First-principles data

Crystal & Space group & System & Method & Remark & Surface energy [J/m2] \\
\hline
cubic intermetallic Fe$_{3}$Pt & No. 223 & (111) surface & r2SCAN & - & 2.3 \\
hexagonal holmium scandium hafnium boride Ho$_{2}$ScHfB$_{8}$ & No. 191 & (0001) surface & r2SCAN & - & 2.9 \\
trirutile NiSb$_{2}$O$_{6}$ & - & (101) surface & r²SCAN+U & - & 1.6 \\
tetragonal intermetallic ZrIn$_{2}$ & No. 141 & (116) surface & r2SCAN & - & 1.0 \\
orthorhombic rhodium indium gallium telluride Rh$_{3}$In$_{5}$GaTe & No. 42 & (101) surface & r2SCAN & - & 0.9 \\
monoclinic Zn$_{24}$Se$_{6}$S$_{17}$ & No. 6 & (10-1) surface & r2SCAN & may be polar & 0.6 \\
triclinic V$_{15}$TiZn$_{7}$GdO$_{48}$ & No. 1 & (101) surface & r2SCAN & - & 0.6 \\
cubic titanium ruthenium antimonide Ti$_{16}$Ru$_{15}$Sb & No. 225 & (210) surface & PBEsol & - & 2.8 \\